First-principles data

r2SCAN predicts that Zr₃TeS₂ in R32 has a formation energy of -1.47 eV per atom.
PBE predicts that CdZnSSe in P3m1 has a formation energy of -0.67 eV per atom.
PBEsol gives indium gallium aluminum nitride (In₃Ga₂AlN₆) in P3m1 a formation energy of -0.34 eV per atom.
r2SCAN+rVV10 predicts that a 2D slab of alpha-SnSe (1L) has a formation energy of -0.33 eV per atom.